Computed values

| Crystal | Symmetry | Functional | Result |
|---|---|---|---|
| Zr$_2$CN | C2/c, no. 15 | r²SCAN | average Zr Bader charge 2.02 e; average C Bader charge -2.14 e; average N Bader charge -1.91 e |
| Y2Pd3CuAl4 | P-4m2 | r²SCAN | average Y Bader charge 1.76 e; average Pd Bader charge -2.67 e; average Cu Bader charge -1.26 e; average Al Bader charge 1.44 e |
| Y$_6$ZnSb$_2$ | P-62m, no. 189 | r²SCAN+rVV10 | average Y Bader charge 1.18 e; average Zn Bader charge -2.62 e; average Sb Bader charge -2.24 e |
| LaAg10Al2 | Fmmm | r²SCAN | average La Bader charge 1.60 e; average Ag Bader charge -0.34 e; average Al Bader charge 0.90 e |
| Cs3Sr2PaS6 | C2/m | r²SCAN+rVV10 | average Cs Bader charge 0.79 e; average Sr Bader charge 1.53 e; average Pa Bader charge 2.38 e; average S Bader charge -1.30 e |
| SrMg$_6$In$_6$ | Immm, no. 71 | r²SCAN | average Sr Bader charge 1.33 e; average Mg Bader charge 1.38 e; average In Bader charge -1.60 e |
| MnWF$_6$ | R-3, no. 148 | r²SCAN+U | average Mn Bader charge 1.70 e; average W Bader charge 2.78 e; average F Bader charge -0.75 e |
| tetragonal Heusler Rh$_2$FeSb | - | r²SCAN | average Rh Bader charge -0.54 e; average Fe Bader charge 0.66 e; average Sb Bader charge 0.43 e |
| TiVRu$_2$ | Fm-3m, no. 225 | r²SCAN | average Ti Bader charge 1.45 e; average V Bader charge 1.08 e; average Ru Bader charge -1.26 e |
| Ca$_5$YAg$_6$ | Cmmm, no. 65 | r²SCAN | average Ca Bader charge 1.33 e; average Y Bader charge 1.57 e; average Ag Bader charge -1.37 e |
| BiBO3 | R3m | r²SCAN | average Bi Bader charge 2.06 e; average B Bader charge 2.42 e; average O Bader charge -1.49 e |
| Ba$_3$CeHf$_2$O$_9$ | P-3m1, no. 164 | r²SCAN | average Ba Bader charge 1.59 e; average Ce Bader charge 2.32 e; average Hf Bader charge 2.68 e; average O Bader charge -1.38 e |
| Ti$_3$Rh | Immm, no. 71 | r²SCAN | average Ti Bader charge 0.71 e; average Rh Bader charge -2.14 e |
| BaSr$_3$Zn$_8$ | P3m1, no. 156 | r²SCAN | average Ba Bader charge 0.99 e; average Sr Bader charge 1.24 e; average Zn Bader charge -0.59 e |
| Rh2Si | Pnma | r²SCAN | average Rh Bader charge -0.50 e; average Si Bader charge 0.99 e |
| Ti$_2$I$_2$BrCl | Pmn2$_1$, no. 31 | r²SCAN+U+rVV10 | average Ti Bader charge 1.43 e; average I Bader charge -0.67 e; average Br Bader charge -0.74 e; average Cl Bader charge -0.79 e |